Calculated properties

1. silicon (100)-(2×1) whose dimers each hold one OH and one hydrogen, all OH on the same side of the row, after 0.8 OH per nm² are replaced by chlorine, removal of one surface atom as SiCl(g), 1.18 nm^2 surface supercell: rev-vdW-DF2//r2SCAN+rVV10 (remark: not checked against measurements; an upper bound) energy cost of removal at the easiest site found, with any ligands abstracted from the surface 5.74 eV
2. α-cristobalite SiO₂(101) with 4.9 single silanols per nm², in which 4.9 OH per nm² have been replaced by F, removal of one surface atom as SiF4(g), 1.63 nm^2 surface supercell: rev-vdW-DF2//r2SCAN+rVV10 (remark: not checked against measurements; an upper bound) energy cost of removal at the easiest site found, with any ligands abstracted from the surface 10.88 eV